| crystal | space group | theory | result |
|---|---|---|---|
| cubic YCo4Ga | F-43m | r²SCAN | imaginary part of the interband dielectric function at 3 eV 13; imaginary part of the interband dielectric function at 5 eV 10 |
| K2NaCuF6 | Fm-3m | r²SCAN | electron band mass 4.70 m_0 |
| hexagonal MgCu2Al | P63/mmc | r²SCAN | first-neighbor distance r(Cu–Al) 2.48 Å; first-neighbor distance r(Mg–Cu) 2.62 Å |
| hexagonal TmPtIn | P-62m | r²SCAN | second-order elastic constant C11 168 GPa; second-order elastic constant C12 102 GPa; second-order elastic constant C13 97.3 GPa; second-order elastic constant C33 130 GPa; second-order elastic constant C44 54.9 GPa |
| orthorhombic RbKF3 | Imma | r²SCAN | electric field gradient (EFG) Vzz at rubidium nuclei 5.46 ×10²¹ V/m²; asymmetry parameter of the electric field gradient at Rb 0.93; Rb quadrupolar coupling constant CQ (absolute value) 17.6 MHz; highest nuclear quadrupole resonance frequency of rubidium 10.0 MHz; electric field gradient (EFG) Vzz at potassium nuclei 1.08 ×10²¹ V/m²; asymmetry parameter of the electric field gradient at K 0.78 |
| tetragonal Mn2Ni9Zn | P4/mmm | r²SCAN | worst-axis ρ0λ 12.7 ×10⁻¹⁶ Ω m²; current spin polarization 43 % |
| Mg3Cu8Sn | R3m | r²SCAN | unscreened plasma frequency 5.15 eV; rms electron group velocity at EF 6.37 ×10⁵ m/s; figure of merit ρ0λ 12.9 ×10⁻¹⁶ Ω m²; lowest plasma frequency ωp 4.99 eV; maximum Drude plasma frequency 5.45 eV; resistivity–mean free path product along the best axis 11.8 ×10⁻¹⁶ Ω m² |
| tetragonal ScZr2TiO | P4/mmm | r²SCAN | per-atom electron population of the occupied O(2p) states 4.9; normalized first moment of the occupied O 2p projected density of states about EF -6.88 eV |
| double perovskite Cs2NaFeCl6 | Fm-3m | r²SCAN+U+rVV10 | mean atoms-in-molecules (AIM) basin volume for Cs 35.5 Å3; mean atoms-in-molecules (AIM) basin volume for Na 8.8 Å3; mean atoms-in-molecules (AIM) basin volume for Fe 9.1 Å3; mean atoms-in-molecules (AIM) basin volume for Cl 30.2 Å3 |
| orthorhombic LaCoZn2 | Cmcm | r²SCAN | unscreened plasma frequency 2.97 eV; rms electron group velocity at EF 3.71 ×10⁵ m/s; figure of merit ρ0λ 22.3 ×10⁻¹⁶ Ω m²; lowest plasma frequency ωp 2.36 eV; maximum Drude plasma frequency 3.69 eV; resistivity–mean free path product along the best axis 14.5 ×10⁻¹⁶ Ω m² |
| monoclinic Ca2Au3Zn2 | C2/m | r²SCAN | worst-axis ρ0λ 16.8 ×10⁻¹⁶ Ω m² |
| triclinic C12H11ClN4O | P-1 | r²SCAN+rVV10 | Cl quadrupolar coupling constant CQ (absolute value) 69.1 MHz; highest nuclear quadrupole resonance frequency of chlorine 35.1 MHz |
| rhombohedral Y8As3PSe3 | R-3m | r²SCAN+rVV10 | spectral position of the reflectivity minimum 600 nm; reflectance R(λ_dip) 17 % |
| tetragonal Ti2MoFe | P4/mmm | r²SCAN | imaginary part of the interband dielectric function at 0.5 eV 101; imaginary part of the interband dielectric function at 0.75 eV 77; imaginary part of the interband dielectric function at 1 eV 54; imaginary part of the interband dielectric function at 1.25 eV 35; imaginary part of the interband dielectric function at 1.5 eV 28; imaginary part of the interband dielectric function at 2 eV 20 |
| orthorhombic LiBiHfS4 | Imma | r²SCAN | ratio of bulk modulus to shear modulus 1.95; vl 3.92 km/s; shear wave velocity 2.16 km/s; mean sound velocity vm 2.41 km/s; Debye temperature θD 250 K; theoretical minimum κL 0.56 W/m·K |
| Pt3AuZn8 | I4/mmm | r²SCAN | electric field gradient (EFG) Vzz at zinc nuclei 2.36 ×10²¹ V/m²; asymmetry parameter of the electric field gradient at Zn 0.07; Zn quadrupolar coupling constant CQ (absolute value) 6.96 MHz; highest nuclear quadrupole resonance frequency of zinc 2.09 MHz |
| HfCrB2 | Amm2 | r²SCAN | spectral position of the reflectivity minimum 530 nm; reflectance R(λ_dip) 47 % |
| Na2Cu2Se3 | C2/m | r²SCAN | mean atoms-in-molecules (AIM) basin volume for Na 9.4 Å3; mean atoms-in-molecules (AIM) basin volume for Cu 14.0 Å3; mean atoms-in-molecules (AIM) basin volume for Se 32.5 Å3 |
| Li2Cd3Br8 | C2/m | r²SCAN+rVV10 | ΔHf -1.2 eV atom⁻¹ |
| trigonal MnPtTiO6 | P-31c | r²SCAN+U | maximum spin moment within an atomic sphere 2.63 μ_B; mean spin splitting ⟨ΔEs⟩ of the filled bands (topmost 1 eV) 0.030 eV; mean spin-splitting energy over the first 1 eV of the unoccupied bands 0.021 eV; altermagnetic stabilisation energy, min E_other − min EAM 1.6 meV per magnetic atom |
| monoclinic C2H10Cl4CuN2 | P21/c | r²SCAN+rVV10 | mean atoms-in-molecules (AIM) basin volume for N 12.4 Å3; mean atoms-in-molecules (AIM) basin volume for H 4.0 Å3; mean atoms-in-molecules (AIM) basin volume for Cu 10.8 Å3; mean atoms-in-molecules (AIM) basin volume for C 8.4 Å3; mean atoms-in-molecules (AIM) basin volume for Cl 28.4 Å3 |
| cubic TiCo3H | Pm-3m | r²SCAN | lightness in the CIE L*a*b* color space 86; CIELAB a* -4; yellowness (b*) 2; chroma C* 5 |
| tetragonal ScInGa2 | P4/mmm | r²SCAN | K0 76 GPa |
| tetragonal AuGa8 | I4/mmm | r²SCAN | mean net atomic charge of Au from Bader analysis -0.77 e; mean net atomic charge of Ga from Bader analysis 0.10 e |